At the r2SCAN+rVV10 level, alpha-MoSi$_{2}$ (I4/mmm, no. 139) shows a bulk modulus K of 223 GPa. Experiment gives MoSi2 (I4/mmm) a bulk modulus of 193.5 GPa (tetragonal, sample density 6.041 g/cm3, about 97% dense).

According to B3LYP, zinc-blende ZnSe (F-43m) has a lattice constant a of 5.781 Å. In the lab, ZnSe (F-43m) shows a = 5.67 Å (zincblende, 300 K).